Calculated properties

Crystal & Space group & System & Functional & Result \\
\hline
Rh5Cu & P4/mmm, No. 123 & H_{i} defect & DFT (r2SCAN) & change in total magnetic moment of the cell on adding one H atom 0.00 Bohr magnetons \\
Ba2Sc4Os2SnGe & P4/nmm, No. 129 & - & DFT (r2SCAN) & formation energy -0.63 eV/atom \\
MgIn4SnTe4I3Br & P3m1, No. 156 & - & DFT (r2SCAN) & mass per unit volume 4.96 g/cc; E_hull (compound itself excluded from the hull) 23 meV atom⁻¹; cohesive energy (E_coh) 2.74 eV/atom \\
NiCuBi2 & P-3m1, No. 164 & (10-10) facet, no spin & DFT (r2SCAN) & surface energy 0.65 J m-2 \\
Au3Ti6N4 & P3m1 & - & DFT (r2SCAN) & mass per unit volume 9.58 g/cc; E_hull (compound itself excluded from the hull) 63 meV atom⁻¹; cohesive energy (E_coh) 5.76 eV/atom; DOS at the Fermi level 0.39 per eV per atom \\
KCu2NiO6 & Cmcm, No. 63 & - & DFT (r2SCAN) & formation energy -0.85 eV/atom \\
Sr2NF & Pnma & - & DFT (r2SCAN) & bulk modulus 61 GPa \\
Ti2Co2GeTe & I-42d, No. 122 & - & DFT (r2SCAN) & magnetic moment per atom 0.00 μ_B/atom \\
LiSr7Bi3Te3 & R3, No. 146 & - & r²SCAN+rVV10 & shear modulus 19 GPa; elastic modulus (E) 48 GPa \\
monoclinic Lu2O3 & C2/m & (20-1) surface & DFT (r2SCAN) & E_ads (NH3, metal/metalloid ion site) -0.83 eV \\
Eu3Ni7B2 & R-3m, No. 166 & - & DFT (r2SCAN) & cell volume per atom 13.7 Å3/atom \\
Nd8V7SiO32 & I222, No. 23 & (120) facet & the study of adsorption in HSE06+D4 (starting from r²SCAN's structures) & hydrogen adsorption energy E_ads at the HSE06-D4 level -3.11 eV \\
CaCdP2S6 & C2, No. 5 & - & r²SCAN+rVV10 & mass per unit volume 2.94 g/cc; E_hull (compound itself excluded from the hull) 38 meV atom⁻¹; cohesive energy (E_coh) 3.76 eV/atom \\
Fe3Al13 & R3c, No. 161 & - & DFT (r2SCAN) & mean E_vac for a set of vacancies 0.66 eV \\
Bi3Ni3O11 & Pn-3, No. 201 & V_{O}⁰ defect, O-rich & DFT (r2SCAN) & formation energy 0.86 eV \\
Y9Co8Al7 & Pm, No. 6 & - & DFT (r2SCAN) & magnetic moment per atom 0.01 μ_B/atom \\
HfCo4Si2 & P42/mnm & - & DFT (r2SCAN) & bulk modulus 187 GPa \\
ZrCuAuP2 & P3m1, No. 156 & - & DFT (r2SCAN) & mass per unit volume 8.07 g/cc; E_hull (compound itself excluded from the hull) 141 meV atom⁻¹; cohesive energy (E_coh) 4.54 eV/atom; DOS at the Fermi level 0.11 per eV per atom \\
NbSb & P63/mmc & - & DFT (r2SCAN) & shear modulus 65 GPa; elastic modulus (E) 166 GPa \\
RbY3Hf2O9 & P21/m & - & DFT (PBEsol) & mass per unit volume 6.79 g/cc; E_hull (compound itself excluded from the hull) 50 meV atom⁻¹ \\
CaRhSi & P4/nmm, No. 129 & - & DFT (r2SCAN) & cell volume per atom 19.5 Å3/atom \\
KSi2Se4 & C2/m, No. 12 & - & r²SCAN+rVV10 & cell volume per atom 29.9 Å3/atom \\
AgZn6AlTe2S6 & Cm, No. 8 & - & derived from HSE06, and from the study of doping limits (r²SCAN, against HSE06's band edges) & width of the Fermi-level window between the doping limits 0.65 eV \\
Ca3Au2Se2 & P-3m1, No. 164 & - & DFT (r2SCAN) & mass per unit volume 6.12 g/cc; E_hull (compound itself excluded from the hull) 154 meV atom⁻¹; cohesive energy (E_coh) 4.09 eV/atom \\
Li9Co8Al19 & P-31m & compare: mixture & DFT (LDA) & volume in the local-density approximation 12.12 Å3/atom; E_f (LDA) -0.413 eV/atom \\
Gd10Lu3Sc3O24 & P-1 & - & DFT (r2SCAN) & shear modulus 63 GPa; elastic modulus (E) 165 GPa \\
Ti2Ta4C5 & C2/m, No. 12 & - & DFT (r2SCAN) & mass per unit volume 11.35 g/cc; E_hull (compound itself excluded from the hull) -16 meV atom⁻¹; cohesive energy (E_coh) 8.07 eV/atom; DOS at the Fermi level 0.14 per eV per atom \\
Ba4Nb14O23 & Cmmm, No. 65 & - & DFT (r2SCAN) & bulk modulus 181 GPa \\
Y2Ti2Si2O11 & P21/c, No. 14 & (001) facet & DFT (r2SCAN) & surface energy 0.99 J m-2 \\
TiNbMoAl3Si3 & Fdd2 & - & DFT (r2SCAN) & formation energy -0.41 eV/atom \\
CeSn3O8 & P2/c, No. 13 & - & DFT (r2SCAN) & cell volume per atom 12.5 Å3/atom \\
Bi4Ge5OsO18 & P1, No. 1 & - & r²SCANh & calculated energy gap 2.20 eV \\